DFT results

crystal, space group, method, worst-axis ρ0λ [×10⁻¹⁶ Ω m²]
LaZn5, P6/mmm, r²SCAN, 20.0
Y₂Pd₅Ga₃, Cmc2₁, r²SCAN, 54.9
CaRhPt₂B, P4/mmm, r²SCAN, 101
La₂Ga₂Al, P4/mbm, r²SCAN, 22.1